DFT results

formula, space group, system, method, result
MgCd3Zn2O6, #156, "[11-20], [1-100] shear strain component = +2.25%", PBE, mean nearest-neighbour distance 2.060 Å; min. Cd–1NN distance 2.182 Å; longest Cd bond length in the first coordination shell 2.240 Å
ZrMoN2, P-6m2, +3% shear strain between [1-100] and [11-20], PBEsol, mean nearest-neighbour distance 2.166 Å; min. Mo–1NN distance 2.128 Å; longest Mo bond length in the first coordination shell 2.156 Å